Calculated properties

Calculations on BaCa₂NP in P4/mmm (external pressure of 3 GPa) with HSE12s yield a mean atomic volume of 23 Å^3/atom. With LDA, we obtain for TaNb₂MoS₈ in Pmm2 (+1% axial strain in the [100] direction) a density of states within about 0.4 eV of the Fermi energy of 0.594 states/eV per atom.